{"formula": "InGaZnO₄ (amorphous, low density, 5.24 g/cm³)", "case": "Zn atom (bonded to 4 O; 3.42 Å from the defect) at interstitial H (charge -1; as H on metal; nearest metals Zn at 1.6 Å, In at 2.0 Å, Ga at 2.9 Å, Ga at 3.1 Å and In at 3.3 Å)", "xc": "DFT-r2SCAN", "remark": "not checked against measurements; a learned potential made the glass; usually not the lowest form at this charge; without the cell's charged background, about 0.2 eV higher per unit of positive charge; with the core hole its sign may differ", "initial-state ΔBE(Zn 1s) vs. the Zn mean in the defect-free film [eV]": -0.77, "ΔEB(Zn 1s, initial state) with respect to the same site in the defect-free cell [eV]": -0.61}